Computed values

When the reaction MoO2(acac)2* → MoO2(acac)* + acac* on Mo(110) precovered with 1.1 acac per nm² (1.75 nm² cell, acac: acetylacetonate) is calculated with RPBE//rev-vdW-DF2 (remark: the barrier may be far too high, as the path may not begin at the reactant's lowest pose; the search may have missed a lower arrangement of the layer; the clean surface's value is doubtful), the difference in gas-referenced transition-state energy between the covered and clean surfaces (covered − clean) is 0.60 eV.
We ran r2SCAN+rVV10//rev-vdW-DF2 on the reaction Ru(EtCp)(dmpd)* → Ru(EtCp)* + dmpd* on Ru(10-15) precovered with 11.8 H per nm² (1.69 nm² cell, dmpd: 2,4-dimethylpentadienyl) (remark: the same calculation in rev-vdW-DF2 missed its lab check on clean surfaces' barriers; the clean surface was searched harder than the layer) and found that its difference in gas-referenced transition-state energy between the covered and clean surfaces (covered − clean) is 1.60 eV.